DFT results

1. free-standing Hf$_{0.5}$Zr$_{0.5}$O$_{2}$ slab (parent phase: monoclinic P21/c, orientation: (111), cation layers: 5), Hf and Zr in alternate planes, with 3 HCl taken up on each face per 49 Å² cell: r2SCAN+rVV10 (remark: not checked against measurements) in-plane surface stress τ in the direction of the 7.29 Å cell vector (positive in tension) -0.57 N/m, τ$_{⊥}$ (surface stress normal to the 7.29 Å cell edge, tension positive) -0.49 N/m, unsigned shear surface stress along the cell's 7.29 Å side 0.91 N/m